## amorphous In-Ga-Zn-O (In:Ga:Zn = 3:2:1), In atom (with a share of the trapped electrons; neighbours O at 2.11, 2.13, 2.14, 2.16 and 2.46 Å; nearest metal In at 2.96 Å; 2.21 Å from the defect) at an O vacancy with one H 2.0 Å away (charge -1; as H on metal; the missing O was bonded to 3 In and 1 Ga; the metals nearest to the vacant site are Ga at 1.8 Å, In at 1.8 Å, In at 2.2 Å, In at 2.4 Å and Ga at 3.8 Å)
r2SCAN ΔSCF results
remark: not checked against measurements; a learned potential made the glass; it may ionize in a larger cell; metals trap two of the electrons, and in HSE06 such forms are almost never as stable as charge +1; without the cell's charged background, about 0.2 eV higher per unit of positive charge
core-level In 3d binding-energy shift (relative to its element's mean in the defect-free film): -0.40 eV

## amorphous ternary oxide containing indium and gallium in a mole ratio of 2 to 1, In atom (with a share of the trapped electrons; neighbours O at 2.09, 2.23, 2.31 and 2.49 Å; nearest metal Ga at 3.34 Å; 3.39 Å from the defect) at interstitial H (charge -1; as a hydroxyl; nearest metals Ga at 2.6 Å, In at 2.7 Å, In at 2.7 Å, In at 2.8 Å and Ga at 3.0 Å)
LAK ΔSCF on r2SCAN geometries results
remark: not checked against measurements; a learned potential made the glass; it may ionize in a larger cell; metals trap two of the electrons, and in HSE06 such forms are almost never as stable as charge +1; without the cell's charged background, about 0.2 eV higher per unit of positive charge
core-level In 3d binding-energy shift (relative to its element's mean in the defect-free film): -1.11 eV